Calculated properties

With LAK on r2SCAN geometries, we obtain for an In atom (neighbours O at 2.03, 2.10, 2.13, 2.15 and 2.22 Å; nearest metal Ga at 3.09 Å; 2.47 Å from the defect) at an O vacancy (charge +1; the missing O was bonded to 1 In and 2 Ga; nearest metals Ga at 1.8 Å, Ga at 2.0 Å, In at 2.5 Å, In at 3.2 Å and Ga at 3.7 Å) in amorphous InGaZnO4 (cooled at 3 K/ps) (remark: not checked against measurements; a learned potential made the glass; the isotropic part lacks core polarization; this form is never the stable one in HSE06) an a_iso(¹¹⁵In) of -49.3 MHz, a weakest principal hyperfine coupling to the indium-115 nucleus of -42.7 MHz, a principal value of A(¹¹⁵In) with the second-largest magnitude of -52.2 MHz and a ¹¹⁵In HFCC (largest-magnitude principal component) of -52.9 MHz.